Calculated properties

With r²SCAN, we obtain for KRhF<sub>6</sub> (space group R-3, No. 148) (at 15 GPa) a min. optical phonon freq. at Γ (imag. as negative) of -341.0 1/cm.
Calculations on CoBiTe (space group Pmn2<sub>1</sub>, No. 31) with r²SCAN yield an average volume per atom of 22.3 A^3/atom.